DFT results

At the r2SCAN ΔSCF on r2SCAN+rVV10 geometries level, a Si atom (bonded to N and 3 C) of intact adsorbed SiMe3(NMe2) on bare hexagonal La2O3(0001) (coverage 0.83 per nm²) (remark: its lab check passed, but had no case like this; a little less sure, as it converged slowly) shows a Si 2p3/2 core-level binding energy (CLBE, from the surface's pre-adsorption vacuum level, aligned to one measured peak) of 105.57 eV.
At the B2GP-PLYP-D3(BJ)//ωB97X-D3(BJ) level, the gas-phase dissociative ionization e⁻ + SiI(NMe2)3 → SiI(NMe2)2 + NMe2⁺ (rearranged) + 2 e⁻ (remark: not checked against measurements) shows a 0 K thermochemical threshold energy of 9.81 eV.
According to r²SCAN, Br at a vacancy trap on the N sublattice of Ti2N (P42/mnm) (Br next to 6 Ti) (remark: not checked against measurements) has a vacancy trapping energy of interstitial bromine neglecting zero-point energy (positive when trapping is favorable) of 1.85 eV and an interstitial Br–vacancy binding energy including zero-point energy (positive = attractive) of 1.85 eV.
At the r2SCAN+rVV10 level, In3 cluster on Pt(111) (lowest form found, unreacted with the surface) (remark: this method missed its lab check; the program warned about an electronic state) shows an energy gain per atom on clustering of isolated adatoms (positive if clustering is favorable) of -0.07 eV, an energy cost of splitting off one atom as an isolated adatom of -0.12 eV and a cluster binding energy per atom with respect to atoms in vacuum (> 0 if bound) of 4.10 eV.